Q: What does DFT-HSE06 give for Ti_Hf in HfO2 (space group Pca21) (remark: shallow levels aren't counted)?
A: The most negative stable charge state is -2 e.

Task: estimate the DFT-HSE06 result for the Va_Zr-Nb_Zr complex in monoclinic O2Zr (space group P21/c) (remark: shallow levels aren't counted).
Answer: most negative stable charge state -4 e